According to r2SCAN, a neutral Ne interstitial in Hf4NbC4 in I4/m (36-atom cell) has a DOS within ~0.4 eV of EF of 0.327 states/eV per atom.
According to optB88-vdW, Si substituting for Al (13-fold site) in Rh2CuAl8 in C2/m (1 in 24) has a DOS within ~0.4 eV of EF of 0.271 states/eV per atom.
According to LDA, substitutional Ag on the Mg site (site 4 of 7) in Mg₁₄SnY in Amm2 (1 in 42) has a DOS within ~0.4 eV of EF of 0.425 states/eV per atom.
At the TM level, Sc5PSe4 in I4/m shows a DOS within ~0.4 eV of EF of 0.482 states/eV per atom.
At the HSE06 level, a neutral vacancy on the Pd sublattice (13-fold site) in Al₂Pd₅ in P1̄ (28-atom cell) shows a DOS within ~0.4 eV of EF of 0.294 states/eV per atom.
According to r2SCAN, a neutral Te-on-Ge antisite defect in GePdTe in P2₁3 (24-atom cell) has a DOS within ~0.4 eV of EF of 0.318 states/eV per atom.
According to PBEsol, a neutral Al interstitial in MnCo2Al4 in R-3m (42-atom cell) has a DOS within ~0.4 eV of EF of 0.525 states/eV per atom, a net spin magnetisation per cell of 0.000 μB and a maximum atom-resolved spin moment of 2.561 μB.
At the vdW-DF-cx level, SrLaIr in P3m1 shows a DOS within ~0.4 eV of EF of 0.490 states/eV per atom.